formula; system; method; remark; result
M-phase (P21/c) ZrO2 (-101) film with 12 layers of metal ions and vacuum on both sides; unpassivated; r²SCAN+rVV10; not checked against measurements; "mean bond length of O bound to 2 cations (at the surface) 2.00 Å; mean Bader charge of O bound to 2 cations (at the surface) -1.29 e; mean bond length of O bound to 3 cations (at the surface) 2.11 Å; mean Bader charge of O bound to 3 cations (at the surface) -1.31 e"
M-phase (P21/c) Hf0.5Zr0.5O2 (-111) film with 8 layers of metal ions and vacuum on both sides; alternating Hf and Zr planes, in-plane lattice parameters relaxed, as-cut areas used, clean surfaces; r²SCAN+rVV10; not checked against measurements; "mean bond length of O bound to 2 cations (at the face with the higher vacuum level) 1.97 Å; mean Bader charge of O bound to 2 cations (at the face with the higher vacuum level) -1.21 e; mean bond length of O bound to 3 cations (at the face with the higher vacuum level) 2.14 Å; mean Bader charge of O bound to 3 cations (at the face with the higher vacuum level) -1.33 e; mean bond length of O bound to 4 cations (at the face with the higher vacuum level) 2.19 Å; mean Bader charge of O bound to 4 cations (at the face with the higher vacuum level) -1.36 e"
a free-standing (210) film of 12 cation layers cut from antipolar orthorhombic (Pbca) HfO2; indexed on a 10.0 × 5.2 × 5.0 Å cell, bare; r²SCAN+rVV10; not checked against measurements; "mean bond length of O bound to 2 cations (at the surface) 1.99 Å; mean Bader charge of O bound to 2 cations (at the surface) -1.25 e; mean bond length of O bound to 3 cations (at the surface) 2.10 Å; mean Bader charge of O bound to 3 cations (at the surface) -1.31 e"